First-principles data

compound & space group & case & method & perpendicular strain ε$_⊥$ along the (0001) normal [%] \\
\hline
Ga5 In3 S2 Se6 & P3m1 & +2% biaxial strain in the (0001) plane & r²SCAN+D3(BJ) & -1.156 \\
Se1 Sn3 Te2 & P$\bar{3}$m1 & +2.4% biaxial strain in the (0001) plane & PBEsol & -2.639 \\
Sb2 Se2 Te1 & R3m & -2% biaxial strain in the (0001) plane & PBE+D3(BJ) & 2.147 \\
TiS2 & P-3m1 & +1.5% biaxial strain in the (0001) plane & PBE+D3(BJ) & -0.566 \\
Ge3N4 & P31c & -1.6% biaxial strain in the (0001) plane & PBEsol & 1.093 \\
ordered Ge$_{0.5}$Si$_{0.5}$O$_2$ & P321 & +2% biaxial strain in the (0001) plane & r2SCAN & -0.521 \\
MgZnSn2O6 & R3 & +1.2% biaxial strain in the (0001) plane & PBEsol & -0.943 \\
Al3As2Sb & P3m1 & -1% biaxial strain in the (0001) plane & r2SCAN & 0.435 \\